WTiC (space group P3m1) / rVV10 / near-Fermi-level density of states (DOS, window half-width ≈ 0.2 eV) 0.313 states/eV per atom / Fermi-surface average of vF 2.232 10⁵ m/s
ordered TiS1.5Se0.5 (space group P3m1) / PBE+D3(BJ) / near-Fermi-level density of states (DOS, window half-width ≈ 0.2 eV) 0.234 states/eV per atom
Ti2PbSi (space group Pmn21) / GGA-PBE / near-Fermi-level density of states (DOS, window half-width ≈ 0.2 eV) 0.575 states/eV per atom
AgAl (space group P-6m2), +1.6% uniaxial strain along [0001] / GGA-PBEsol / near-Fermi-level density of states (DOS, window half-width ≈ 0.2 eV) 0.263 states/eV per atom / Fermi-surface average of vF 9.788 10⁵ m/s / stress along the uniaxial loading direction (positive for tension) 2.110 GPa